Ba2Pd2LiAgZn2 (space group Pm) by PET-OMat-S (machine-learned potential) => mixing enthalpy with respect to R3m BaPdAgZn and R3m BaPdLiZn -1.426 meV per atom